DFT results

We ran r²SCAN+rVV10 on C7H6N2O8 in C2 and found that its N 2p PDOS per atom integrated over occupied states is 1.8 and its occupied N 2p band centre relative to the VBM is -7.66 eV. When In1 S2 Sc1 in P63/mmc is calculated with r2SCAN meta-GGA, the Sc 3d PDOS per atom integrated over occupied states is 1.6, the In 5s PDOS per atom integrated over occupied states is 1.7, the occupied In 5s band centre relative to the VBM is -3.65 eV, the In 5p PDOS per atom integrated over occupied states is 1.0, the S 3p PDOS per atom integrated over occupied states is 4.8 and the occupied S 3p band centre relative to the VBM is -3.36 eV.